Calculated properties

Formula & System & Method & Remark & Migration energy at -2% biaxial strain in the (001) plane [eV] \\
\hline
alpha-beryllia & hafnium diffusing interstitially, path: the lowest for long-range travel within one plane, charge +2 & DFT-r2SCAN & a rival form or path lies close; a doubtful electronic state; it may have changed its form; not checked against measurements & 2.407 \\